Hg₃ZnTe₄ (space group Amm2) was studied in Stillinger-Weber (force field), where its highest zone-center phonon frequency of the computed cell equals 253.7 cm⁻¹. Within HSE06+BSE, wolframite-type scandium tantalate (space group P2/c) (uniaxial strain ∥ [100]: -1%) is found to have a binding energy of the lowest zero-momentum exciton of 0.667 eV, an energy of the lowest optically active exciton of 5.261 eV and a refractive index n at 589 nm with electron-hole interaction of 2.267. Within DFT (r2SCAN), Ni5In (space group Cmmm) is found to have a formation energy of 0.0 eV per atom. SrCaPt₂Ga (space group Imm2) (under biaxial strain of -0.5% in the (010) plane) was studied in HSEsol, where its average volume per atom equals 22 Å3/atom.